{"compound": "YV2Al4", "space_group": "I4/mmm", "system": "on the lattice of YNb2Al4", "method": "DFT (LDA)", "calculated band-gap energy [eV]": 0.00}